Relaxed structures from a DFT study of these cases:
- tris(methylcyclopentadienyl)yttrium adsorbed on amorphous HfO2 with 6.7 OH per nm²
- the reaction O-H* + Y(MeCp)3 → O-Y(MeCp)2* + MeCpH (Y(MeCp)3 = tris(methylcyclopentadienyl)yttrium) on amorphous HfO2 with 6.7 OH per nm²

They can include metastable forms and reference structures, such as a clean host or a free molecule. Learned potentials proposed many of the starting structures, and made any amorphous part.

A slab (C18H35Hf28O63Y), relaxed in r2SCAN+rVV10 with the first 49 atoms held:
145
Lattice="11.0452 0 0 -0.3012 10.8186 0 0 0 35" pbc="T T F"
H 3.936 6.808 6
O 4.146 7.474 6.655
H 0.503 1.544 7.021
H 2.618 3.776 7.006
O 1.034 0.885 7.479
O 1.971 3.436 7.627
H 6.892 8.544 7.691
O 1.544 9.102 7.87
O 9.528 8.735 8.066
Hf 3.057 7.979 8.209
H 4.377 10.627 8.22
O 2.018 6.307 8.3
O 4.565 9.685 8.312
O 6.901 8.256 8.61
Hf -0.088 9.996 8.558
O 10.165 4.413 8.75
Hf 2.333 1.742 8.914
O 4.261 1.958 8.916
Hf 1.026 4.792 8.981
H 6.879 6.044 8.958
O 9.872 0.572 9.287
O 6.962 5.309 9.578
O 7.57 2.533 9.751
Hf 8.725 8.243 9.782
O 1.72 0.124 9.932
Hf 5.617 9.168 10.042
O 1.548 3.061 10.13
Hf 8.717 4.309 10.109
O 3.958 7.954 10.117
Hf 5.618 2.347 10.356
O 9.403 6.454 10.39
O 10.53 9.066 10.431
O 5.564 0.263 10.567
Hf 8.797 1.012 10.78
O 7.66 9.826 10.836
O 0.983 5.385 10.872
O 5.046 4.194 10.951
O 6.887 7.56 10.973
O 9.74 2.813 11.216
Hf 6.206 5.764 11.69
O 1.466 8.172 11.661
Hf 0.732 10.249 11.7
Hf -0.152 6.857 11.828
Hf 0.517 3.438 11.92
O 7.726 4.499 11.956
O 4.279 2.08 12.061
O 6.846 1.814 12.203
Hf 3.387 7.977 12.179
O 5.192 9.052 12.168
O 9.954 0.159 12.264
O 0.978 1.474 12.335
O 4.174 6.113 12.329
O 2.8 10.172 12.548
Hf 5.145 0.3 12.636
O 10.297 5.037 12.592
Hf 7.382 8.703 12.743
Hf 4.028 4.006 12.768
O 9.408 8.089 12.788
O 2.091 3.865 13.161
O 6.733 6.888 13.463
O 6.676 10.457 13.5
Hf 7.475 3.12 13.615
O 5.772 4.246 13.618
O 0.453 9.9 13.731
O 0.393 6.868 13.914
Hf 10.785 1.057 13.987
O -0.075 3.148 14.22
O 3.024 8.111 14.246
O 8.856 1.72 14.258
O 4.404 0.211 14.524
Hf 10.225 5.147 14.576
O 8.28 4.695 14.801
Hf 10.157 8.595 14.75
O 7.95 8.764 14.824
Hf 2.251 10.087 14.769
H 5.808 4.86 14.942
O 3.216 5.206 15
Hf 7.913 0.129 15.147
O 1.573 1.222 15.064
O 6.564 1.869 15.111
Hf 1.859 3.306 15.156
O 3.907 2.872 15.318
Hf 7.426 6.689 15.362
Hf 1.923 6.801 15.368
O 9.63 10.518 15.392
O 9.463 6.834 15.611
O 0.751 5.041 15.802
O 5.885 5.307 15.862
O 0.998 8.608 15.864
Hf 4.935 1.321 16.115
O 3.15 10.645 16.694
O 6.251 10.709 16.715
Hf 4.159 4.669 16.77
O 6.659 7.677 16.922
H 6.159 9.79 17.03
O 2.331 3.592 17.235
O 2.931 6.402 17.177
H 6.089 7.197 17.539
O 5.024 2.824 17.626
H 1.643 4.168 17.591
H 2.773 10.419 17.551
H 4.447 8.508 17.905
H 3.045 6.874 18.011
O 5.003 5.532 18.491
H 5.203 2.795 18.569
H 5.875 5.145 18.651
C 4.268 8.645 18.962
H 7.771 7.222 19.155
H 2.131 7.995 19.236
H 7.531 4.562 19.576
H 2.472 4.4 19.664
C 3.066 8.347 19.655
H 6.194 9.491 19.667
C 5.184 9.179 19.89
C 7.53 6.739 20.091
C 7.372 5.347 20.307
C 2.862 4.688 20.629
Y 4.87 6.512 20.663
H 4.544 3.246 20.928
C 3.258 8.699 21.008
H 1.518 6.344 21.247
C 4.562 9.218 21.164
C 3.956 4.08 21.288
C 7.339 7.378 21.331
C 2.359 5.702 21.464
H 7.434 8.437 21.515
C 7.08 5.143 21.669
H 2.516 8.636 21.788
H 6.916 4.187 22.143
C 7.044 6.402 22.314
C 5.087 9.855 22.412
H 6.177 9.86 22.45
H 5.059 0.078 22.478
C 4.12 4.729 22.529
C 3.144 5.748 22.642
H 4.845 4.478 23.288
H 4.719 9.349 23.307
H 2.27 7.451 23.628
C 6.906 6.65 23.784
C 2.897 6.588 23.855
H 6.465 7.628 23.989
H 6.288 5.894 24.271
H 7.884 6.631 24.274
H 3.826 6.954 24.299
H 2.379 6.011 24.627

A slab (C18H35Hf28O63Y), relaxed in r2SCAN+rVV10 with the first 49 atoms held:
145
Lattice="11.0452 0 0 -0.3012 10.8186 0 0 0 35" pbc="T T F"
H 3.936 6.808 6
O 4.146 7.474 6.655
H 0.503 1.544 7.021
H 2.618 3.776 7.006
O 1.034 0.885 7.479
O 1.971 3.436 7.627
H 6.892 8.544 7.691
O 1.544 9.102 7.87
O 9.528 8.735 8.066
Hf 3.057 7.979 8.209
H 4.377 10.627 8.22
O 2.018 6.307 8.3
O 4.565 9.685 8.312
O 6.901 8.256 8.61
Hf -0.088 9.996 8.558
O 10.165 4.413 8.75
Hf 2.333 1.742 8.914
O 4.261 1.958 8.916
Hf 1.026 4.792 8.981
H 6.879 6.044 8.958
O 9.872 0.572 9.287
O 6.962 5.309 9.578
O 7.57 2.533 9.751
Hf 8.725 8.243 9.782
O 1.72 0.124 9.932
Hf 5.617 9.168 10.042
O 1.548 3.061 10.13
Hf 8.717 4.309 10.109
O 3.958 7.954 10.117
Hf 5.618 2.347 10.356
O 9.403 6.454 10.39
O 10.53 9.066 10.431
O 5.564 0.263 10.567
Hf 8.797 1.012 10.78
O 7.66 9.826 10.836
O 0.983 5.385 10.872
O 5.046 4.194 10.951
O 6.887 7.56 10.973
O 9.74 2.813 11.216
Hf 6.206 5.764 11.69
O 1.466 8.172 11.661
Hf 0.732 10.249 11.7
Hf -0.152 6.857 11.828
Hf 0.517 3.438 11.92
O 7.726 4.499 11.956
O 4.279 2.08 12.061
O 6.846 1.814 12.203
Hf 3.387 7.977 12.179
O 5.192 9.052 12.168
O 9.954 0.16 12.264
O 0.979 1.474 12.335
O 4.172 6.112 12.328
O 2.799 10.172 12.549
Hf 5.147 0.3 12.635
O 10.296 5.037 12.59
Hf 7.381 8.699 12.745
Hf 4.029 4.005 12.77
O 9.407 8.09 12.79
O 2.092 3.87 13.161
O 6.732 6.887 13.465
O 6.677 10.456 13.501
Hf 7.474 3.121 13.613
O 5.774 4.25 13.617
O 0.453 9.901 13.731
O 0.394 6.867 13.912
Hf 10.785 1.057 13.986
O -0.075 3.147 14.215
O 3.023 8.113 14.248
O 8.856 1.721 14.26
O 4.404 0.212 14.522
Hf 10.226 5.145 14.573
O 8.282 4.696 14.806
Hf 10.156 8.597 14.75
O 7.947 8.761 14.831
Hf 2.251 10.088 14.768
H 5.8 4.87 14.943
O 3.214 5.213 15.005
Hf 7.912 0.13 15.147
O 1.572 1.224 15.062
O 6.56 1.871 15.1
Hf 1.858 3.307 15.153
O 3.907 2.879 15.305
Hf 7.437 6.683 15.368
Hf 1.917 6.803 15.366
O 9.628 10.518 15.392
O 9.472 6.833 15.609
O 0.751 5.036 15.802
O 5.878 5.318 15.862
O 0.996 8.611 15.864
Hf 4.93 1.331 16.108
O 3.15 10.656 16.692
O 6.255 10.738 16.725
Hf 4.153 4.68 16.772
O 6.733 7.636 16.972
H 6.154 9.84 17.085
O 2.339 3.581 17.233
O 2.915 6.407 17.181
O 5.035 2.838 17.615
H 1.646 4.139 17.605
H 6.161 7.158 17.587
H 2.8 10.408 17.554
H 4.5 8.449 17.797
H 3.018 6.885 18.013
O 4.969 5.54 18.507
H 5.238 2.798 18.552
H 5.825 5.137 18.707
C 4.345 8.667 18.844
H 2.172 8.198 19.164
H 7.802 7.229 19.345
H 6.34 9.404 19.492
H 7.446 4.573 19.626
H 2.13 4.877 19.581
C 3.13 8.515 19.557
C 5.308 9.189 19.731
C 7.48 6.72 20.242
C 7.257 5.329 20.382
C 2.567 5.056 20.552
Y 4.782 6.594 20.638
H 4.03 3.381 20.761
C 3.362 8.935 20.887
C 4.702 9.366 20.999
C 3.572 4.272 21.17
H 1.455 6.837 21.262
C 2.209 6.085 21.439
C 7.226 7.312 21.495
C 6.86 5.075 21.708
H 7.345 8.357 21.737
H 2.622 8.98 21.673
H 6.336 10.332 22.003
H 6.628 4.106 22.125
C 5.307 10.029 22.198
C 3.822 4.829 22.439
C 6.832 6.303 22.41
H 5.046 0.109 22.462
C 3.001 5.97 22.608
H 5.314 9.387 23.083
H 4.512 4.449 23.177
H 3.157 7.859 23.671
C 2.903 6.809 23.846
C 6.615 6.484 23.88
H 6.059 7.395 24.109
H 6.07 5.645 24.312
H 1.888 6.793 24.25
H 7.572 6.553 24.406
H 3.572 6.435 24.621

A slab (C18H35Hf28O63Y), relaxed in r2SCAN+rVV10 with the first 49 atoms held:
145
Lattice="11.0452 0 0 -0.3012 10.8186 0 0 0 35" pbc="T T F"
H 3.936 6.808 6
O 4.146 7.474 6.655
H 0.503 1.544 7.021
H 2.618 3.776 7.006
O 1.034 0.885 7.479
O 1.971 3.436 7.627
H 6.892 8.544 7.691
O 1.544 9.102 7.87
O 9.528 8.735 8.066
Hf 3.057 7.979 8.209
H 4.377 10.627 8.22
O 2.018 6.307 8.3
O 4.565 9.685 8.312
O 6.901 8.256 8.61
Hf -0.088 9.996 8.558
O 10.165 4.413 8.75
Hf 2.333 1.742 8.914
O 4.261 1.958 8.916
Hf 1.026 4.792 8.981
H 6.879 6.044 8.958
O 9.872 0.572 9.287
O 6.962 5.309 9.578
O 7.57 2.533 9.751
Hf 8.725 8.243 9.782
O 1.72 0.124 9.932
Hf 5.617 9.168 10.042
O 1.548 3.061 10.13
Hf 8.717 4.309 10.109
O 3.958 7.954 10.117
Hf 5.618 2.347 10.356
O 9.403 6.454 10.39
O 10.53 9.066 10.431
O 5.564 0.263 10.567
Hf 8.797 1.012 10.78
O 7.66 9.826 10.836
O 0.983 5.385 10.872
O 5.046 4.194 10.951
O 6.887 7.56 10.973
O 9.74 2.813 11.216
Hf 6.206 5.764 11.69
O 1.466 8.172 11.661
Hf 0.732 10.249 11.7
Hf -0.152 6.857 11.828
Hf 0.517 3.438 11.92
O 7.726 4.499 11.956
O 4.279 2.08 12.061
O 6.846 1.814 12.203
Hf 3.387 7.977 12.179
O 5.192 9.052 12.168
O 9.966 0.159 12.252
O 0.984 1.48 12.344
O 4.174 6.112 12.329
O 2.796 10.169 12.541
Hf 5.16 0.301 12.635
O 10.299 5.037 12.593
Hf 4.024 4.004 12.766
O 9.405 8.088 12.796
Hf 7.38 8.699 12.753
O 2.084 3.871 13.162
O 6.734 6.886 13.47
O 6.688 10.457 13.512
Hf 7.48 3.121 13.613
O 5.771 4.237 13.61
O 0.451 9.902 13.728
O 0.395 6.867 13.917
Hf 10.785 1.058 13.982
O 8.855 1.713 14.238
O -0.081 3.153 14.235
O 3.021 8.114 14.245
O 4.4 0.192 14.508
Hf 10.231 5.155 14.577
O 8.289 4.697 14.801
Hf 10.162 8.59 14.753
O 7.944 8.757 14.85
Hf 2.249 10.085 14.757
H 5.803 4.874 14.907
O 3.206 5.201 15.003
O 1.553 1.224 15.088
O 6.565 1.86 15.108
Hf 7.911 0.137 15.173
Hf 1.861 3.322 15.157
O 3.884 2.85 15.301
Hf 7.432 6.693 15.382
Hf 1.937 6.801 15.375
O 9.636 10.514 15.391
O 9.472 6.832 15.63
O 0.748 5.045 15.827
O 5.888 5.315 15.829
O 0.988 8.614 15.861
Hf 4.925 1.311 16.094
H 9.575 2.752 16.499
O 6.159 10.626 16.648
O 3.125 10.653 16.697
Hf 4.207 4.665 16.782
H 6.06 9.699 16.934
O 6.686 7.597 17.003
O 2.365 3.598 17.242
O 2.968 6.454 17.16
C 9.082 2.527 17.436
H 2.587 10.613 17.497
H 0.729 0.262 17.646
H 9.369 0.33 17.638
O 5.126 2.822 17.588
H 1.721 4.207 17.625
H 6.103 7.085 17.585
C 8.925 1.243 18.007
H 5.993 2.913 18.009
H 3.138 6.891 17.999
H 8.324 4.519 18.08
C 8.401 3.456 18.26
O 4.899 5.51 18.492
H 0.238 5.559 18.536
C 0.862 0.43 18.709
H 2.611 1.82 18.798
H 5.495 5.038 19.076
C 8.201 1.388 19.208
C 1.858 1.243 19.315
C 7.861 2.76 19.367
C 0.184 5.102 19.518
H 9.966 10.045 19.614
Y 10.605 2.518 19.656
C -0.241 10.715 19.741
H 7.894 0.585 19.865
H 2.266 4.374 19.89
H 9.122 5.502 20.105
C 1.247 4.491 20.232
H 5.934 3.125 20.26
C 10.086 5.083 20.349
C 6.995 3.322 20.453
H 7.123 4.402 20.552
C 1.66 1.198 20.708
C 0.532 0.389 20.983
H 2.261 1.705 21.447
H 7.217 2.874 21.424
C 0.741 4.079 21.481
C 10.416 4.436 21.56
C 0.005 0.035 22.338
H 1.303 3.602 22.271
H 9.68 10.631 22.313
H 8.541 4.665 22.583
H 0.206 9.967 22.734
C 9.534 4.254 22.757
H 9.413 3.203 23.042
H 0.168 0.842 23.056
H 9.955 4.763 23.627

A slab (C18H35Hf28O63Y), relaxed in r2SCAN+rVV10 with the first 49 atoms held:
145
Lattice="11.0452 0 0 -0.3012 10.8186 0 0 0 35" pbc="T T F"
H 3.936 6.808 6
O 4.146 7.474 6.655
H 0.503 1.544 7.021
H 2.618 3.776 7.006
O 1.034 0.885 7.479
O 1.971 3.436 7.627
H 6.892 8.544 7.691
O 1.544 9.102 7.87
O 9.528 8.735 8.066
Hf 3.057 7.979 8.209
H 4.377 10.627 8.22
O 2.018 6.307 8.3
O 4.565 9.685 8.312
O 6.901 8.256 8.61
Hf -0.088 9.996 8.558
O 10.165 4.413 8.75
Hf 2.333 1.742 8.914
O 4.261 1.958 8.916
Hf 1.026 4.792 8.981
H 6.879 6.044 8.958
O 9.872 0.572 9.287
O 6.962 5.309 9.578
O 7.57 2.533 9.751
Hf 8.725 8.243 9.782
O 1.72 0.124 9.932
Hf 5.617 9.168 10.042
O 1.548 3.061 10.13
Hf 8.717 4.309 10.109
O 3.958 7.954 10.117
Hf 5.618 2.347 10.356
O 9.403 6.454 10.39
O 10.53 9.066 10.431
O 5.564 0.263 10.567
Hf 8.797 1.012 10.78
O 7.66 9.826 10.836
O 0.983 5.385 10.872
O 5.046 4.194 10.951
O 6.887 7.56 10.973
O 9.74 2.813 11.216
Hf 6.206 5.764 11.69
O 1.466 8.172 11.661
Hf 0.732 10.249 11.7
Hf -0.152 6.857 11.828
Hf 0.517 3.438 11.92
O 7.726 4.499 11.956
O 4.279 2.08 12.061
O 6.846 1.814 12.203
Hf 3.387 7.977 12.179
O 5.192 9.052 12.168
O 9.956 0.169 12.265
O 0.984 1.482 12.342
O 4.176 6.115 12.334
O 2.792 10.182 12.546
Hf 5.152 0.298 12.634
O 10.297 5.041 12.595
Hf 7.387 8.695 12.744
Hf 4.034 3.988 12.787
O 9.412 8.094 12.798
O 2.083 3.917 13.15
O 6.742 6.89 13.469
O 6.696 10.46 13.48
Hf 7.488 3.134 13.598
O 5.794 4.269 13.596
O 0.449 9.91 13.732
O 0.395 6.87 13.924
Hf 10.787 1.067 13.989
O -0.068 3.16 14.222
O 3.013 8.117 14.245
O 8.863 1.737 14.277
O 4.444 0.115 14.532
Hf 10.235 5.158 14.58
O 8.296 4.705 14.796
Hf 10.16 8.604 14.76
O 7.944 8.768 14.84
Hf 2.249 10.086 14.768
H 5.806 4.885 14.891
O 3.208 5.227 15.027
Hf 7.903 0.134 15.136
O 1.563 1.236 15.07
O 6.556 1.87 15.068
O 3.898 2.849 15.138
Hf 1.87 3.339 15.135
Hf 7.432 6.701 15.383
Hf 1.929 6.81 15.378
O 9.625 10.529 15.4
O 9.475 6.843 15.633
O 0.75 5.038 15.838
O 5.89 5.327 15.816
O 0.993 8.629 15.864
Hf 4.902 1.369 16.046
O 3.094 10.735 16.708
O 6.235 10.729 16.706
H 8.745 2.803 16.756
Hf 4.218 4.732 16.803
O 6.677 7.635 16.98
H 6.117 9.804 16.993
O 2.442 3.541 17.202
O 2.948 6.479 17.185
H 0.785 1.262 17.307
O 5.085 2.869 17.542
H 2.491 10.802 17.457
H 6.097 7.126 17.57
C 8.431 3.131 17.738
H 1.774 4.05 17.678
H 8.888 5.319 17.691
H 5.913 2.914 18.048
H 3.128 6.95 18.003
H 9.561 0.142 18.146
C 8.474 4.464 18.212
C 0.495 1.124 18.342
O 4.963 5.599 18.463
H 0.871 5.825 18.54
H 7.645 1.273 18.692
C 7.84 2.333 18.749
C 10.343 0.522 18.786
H 5.732 5.202 18.888
C 1.282 1.414 19.484
H 2.262 1.865 19.47
C 7.919 4.481 19.511
C 0.658 5.394 19.51
Y 10.283 3.111 19.636
C 7.534 3.161 19.858
H 2.423 4.089 19.902
H 7.811 5.347 20.146
H 9.811 6.408 20.057
C 10.353 0.471 20.194
C 1.472 4.483 20.228
C 10.595 5.716 20.322
C 0.546 1.028 20.624
H 8.063 10.557 20.551
H 5.748 2.995 21.033
C 6.811 2.747 21.102
C 9.024 10.635 21.062
H 6.885 1.671 21.265
H 9.333 9.619 21.325
C 0.837 4.216 21.457
C 10.683 4.979 21.522
H 0.879 1.091 21.651
H 9.168 0.354 22.002
H 7.198 3.255 21.989
H 1.213 3.574 22.241
H 8.757 5.386 22.4
C 9.76 5.072 22.697
H 9.673 4.119 23.226
H 10.125 5.805 23.422

A slab (C18H35Hf28O63Y), relaxed in r2SCAN+rVV10 with the first 49 atoms held:
145
Lattice="11.0452 0 0 -0.3012 10.8186 0 0 0 35" pbc="T T F"
H 3.936 6.808 6
O 4.146 7.474 6.655
H 0.503 1.544 7.021
H 2.618 3.776 7.006
O 1.034 0.885 7.479
O 1.971 3.436 7.627
H 6.892 8.544 7.691
O 1.544 9.102 7.87
O 9.528 8.735 8.066
Hf 3.057 7.979 8.209
H 4.377 10.627 8.22
O 2.018 6.307 8.3
O 4.565 9.685 8.312
O 6.901 8.256 8.61
Hf -0.088 9.996 8.558
O 10.165 4.413 8.75
Hf 2.333 1.742 8.914
O 4.261 1.958 8.916
Hf 1.026 4.792 8.981
H 6.879 6.044 8.958
O 9.872 0.572 9.287
O 6.962 5.309 9.578
O 7.57 2.533 9.751
Hf 8.725 8.243 9.782
O 1.72 0.124 9.932
Hf 5.617 9.168 10.042
O 1.548 3.061 10.13
Hf 8.717 4.309 10.109
O 3.958 7.954 10.117
Hf 5.618 2.347 10.356
O 9.403 6.454 10.39
O 10.53 9.066 10.431
O 5.564 0.263 10.567
Hf 8.797 1.012 10.78
O 7.66 9.826 10.836
O 0.983 5.385 10.872
O 5.046 4.194 10.951
O 6.887 7.56 10.973
O 9.74 2.813 11.216
Hf 6.206 5.764 11.69
O 1.466 8.172 11.661
Hf 0.732 10.249 11.7
Hf -0.152 6.857 11.828
Hf 0.517 3.438 11.92
O 7.726 4.499 11.956
O 4.279 2.08 12.061
O 6.846 1.814 12.203
Hf 3.387 7.977 12.179
O 5.192 9.052 12.168
O 9.968 0.163 12.249
O 0.986 1.48 12.339
O 4.175 6.113 12.331
O 2.792 10.166 12.541
Hf 5.178 0.303 12.637
O 10.29 5.042 12.586
Hf 4.029 3.999 12.769
O 9.401 8.088 12.799
Hf 7.378 8.707 12.759
O 2.088 3.888 13.163
O 6.735 6.889 13.473
O 6.691 10.459 13.531
Hf 7.48 3.121 13.608
O 5.777 4.254 13.605
O 0.447 9.894 13.723
O 0.394 6.864 13.92
Hf 10.779 1.062 13.983
O 8.846 1.712 14.23
O -0.077 3.158 14.202
O 3.01 8.107 14.249
O 4.395 0.157 14.508
Hf 10.225 5.149 14.568
Hf 10.151 8.587 14.75
Hf 2.234 10.076 14.744
O 8.286 4.69 14.81
H 5.808 4.863 14.912
O 7.94 8.756 14.862
O 3.203 5.219 15.023
O 1.569 1.232 15.06
O 6.533 1.87 15.081
Hf 1.854 3.319 15.147
Hf 7.929 0.146 15.205
O 3.895 2.874 15.262
Hf 7.427 6.692 15.38
Hf 1.923 6.802 15.382
O 9.642 10.506 15.357
O 9.465 6.825 15.629
O 0.739 5.036 15.825
O 5.893 5.298 15.84
O 0.981 8.615 15.871
Hf 4.892 1.314 16.055
O 6.097 10.621 16.63
O 3.074 10.679 16.701
Hf 4.196 4.673 16.785
H 9.787 3.498 16.866
H 5.982 9.684 16.871
O 6.656 7.608 16.991
H 7.568 2.09 17.176
O 2.368 3.59 17.244
O 2.953 6.439 17.188
C 9.736 2.526 17.328
H 2.447 10.739 17.427
C 8.555 1.755 17.466
O 5.046 2.786 17.595
H 1.713 4.204 17.599
H 6.057 7.098 17.557
C 10.784 1.833 17.958
H 0.775 2.139 18.006
H 3.142 6.9 18.009
C 8.904 0.557 18.152
H -0.054 4.939 18.224
H 0.156 9.695 18.234
H 7.929 10.574 18.412
C 10.274 0.605 18.46
H 5.295 2.772 18.521
O 4.935 5.499 18.495
H 8.501 5.774 18.636
H 5.719 5.155 18.93
C -0.255 10.315 19.04
C 10.481 4.905 19.176
C 9.149 5.331 19.384
H 6.303 0.891 19.568
H 0.584 10.693 19.63
H 10.194 9.659 19.676
H 1.76 3.395 19.817
Y 9.051 2.684 19.858
C 6.845 1.293 20.414
C -0.039 4.444 20.401
C 1.357 3.965 20.657
H 5.888 3.286 20.775
H 2.036 4.807 20.822
C 8.851 5.169 20.756
H 7.979 10.475 20.879
C 6.643 2.552 21.031
C 7.891 0.641 21.099
H 7.921 5.431 21.238
C 9.988 4.612 21.382
H 1.407 3.335 21.549
C 7.548 2.653 22.112
C 8.337 1.485 22.15
H 10.093 4.384 22.434
H 10.189 0.543 22.729
H 7.643 3.493 22.783
C 9.391 1.153 23.16
H 9.842 2.053 23.581
H 8.97 0.581 23.992

A slab (C12H27Hf28O63Y), relaxed in r2SCAN+rVV10 with the first 49 atoms held:
131
Lattice="11.0452 0 0 -0.3012 10.8186 0 0 0 35" pbc="T T F"
H 3.936 6.808 6
O 4.146 7.474 6.655
H 0.503 1.544 7.021
H 2.618 3.776 7.006
O 1.034 0.885 7.479
O 1.971 3.436 7.627
H 6.892 8.544 7.691
O 1.544 9.102 7.87
O 9.528 8.735 8.066
Hf 3.057 7.979 8.209
H 4.377 10.627 8.22
O 2.018 6.307 8.3
O 4.565 9.685 8.312
O 6.901 8.256 8.61
Hf -0.088 9.996 8.558
O 10.165 4.413 8.75
Hf 2.333 1.742 8.914
O 4.261 1.958 8.916
Hf 1.026 4.792 8.981
H 6.879 6.044 8.958
O 9.872 0.572 9.287
O 6.962 5.309 9.578
O 7.57 2.533 9.751
Hf 8.725 8.243 9.782
O 1.72 0.124 9.932
Hf 5.617 9.168 10.042
O 1.548 3.061 10.13
Hf 8.717 4.309 10.109
O 3.958 7.954 10.117
Hf 5.618 2.347 10.356
O 9.403 6.454 10.39
O 10.53 9.066 10.431
O 5.564 0.263 10.567
Hf 8.797 1.012 10.78
O 7.66 9.826 10.836
O 0.983 5.385 10.872
O 5.046 4.194 10.951
O 6.887 7.56 10.973
O 9.74 2.813 11.216
Hf 6.206 5.764 11.69
O 1.466 8.172 11.661
Hf 0.732 10.249 11.7
Hf -0.152 6.857 11.828
Hf 0.517 3.438 11.92
O 7.726 4.499 11.956
O 4.279 2.08 12.061
O 6.846 1.814 12.203
Hf 3.387 7.977 12.179
O 5.192 9.052 12.168
O 9.977 0.16 12.25
O 0.992 1.484 12.347
O 4.175 6.119 12.334
O 2.796 10.182 12.549
Hf 5.15 0.3 12.642
O 10.295 5.042 12.598
Hf 4.029 3.986 12.795
O 9.412 8.099 12.815
Hf 7.385 8.691 12.751
O 2.074 3.915 13.142
O 6.763 6.882 13.459
O 6.702 10.455 13.496
Hf 7.49 3.136 13.587
O 5.801 4.29 13.583
O 0.461 9.91 13.734
O 0.414 6.867 13.917
Hf 10.789 1.059 13.982
O 8.862 1.722 14.225
O -0.075 3.154 14.221
O 3.027 8.124 14.253
O 4.439 0.159 14.528
Hf 10.255 5.155 14.583
O 8.3 4.714 14.814
H 5.763 4.996 14.812
Hf 10.179 8.606 14.762
Hf 2.273 10.107 14.759
O 7.913 8.744 14.888
O 3.21 5.224 14.988
Hf 7.898 0.157 15.147
O 1.562 1.23 15.077
O 6.577 1.892 15.069
O 3.9 2.882 15.086
Hf 1.86 3.32 15.125
Hf 7.479 6.672 15.37
Hf 1.944 6.808 15.379
O 9.614 10.517 15.382
O 9.507 6.841 15.627
O 5.84 5.435 15.747
O 0.771 5.04 15.821
O 1 8.625 15.869
Hf 4.922 1.437 16.082
H 8.617 2.209 16.693
Hf 4.231 4.659 16.72
O 6.176 10.739 16.693
O 3.126 10.755 16.712
H 5.911 9.849 16.96
O 2.413 3.547 17.193
O 2.994 6.426 17.179
O 6.894 7.317 17.219
H 2.812 0.016 17.447
H 8.368 4.745 17.389
O 5.127 2.898 17.474
H 10.041 1.796 17.644
H 1.734 4.105 17.592
C 8.953 1.91 17.692
H 7.504 7.879 17.705
H 8.541 0.93 17.948
H 3.148 6.907 17.995
H 5.788 6.158 18.179
C 8.373 4.329 18.386
O 5.184 5.424 18.43
C 8.56 2.961 18.681
H 3.235 1.856 19.433
Y 6.01 3.562 19.403
C 8.205 5.032 19.602
H 8.038 6.096 19.702
C 8.479 2.815 20.088
C 3.823 2.303 20.221
H 2.989 4.36 20.321
H 8.616 1.891 20.633
C 3.699 3.627 20.677
C 8.278 4.098 20.656
H 5.216 0.667 20.833
C 4.886 1.693 20.933
C 4.679 3.835 21.682
H 8.193 4.318 21.709
C 5.4 2.632 21.863
H 4.823 4.742 22.255
H 7.21 1.707 22.59
C 6.404 2.356 22.936
H 6.85 3.277 23.313
H 5.927 1.856 23.784
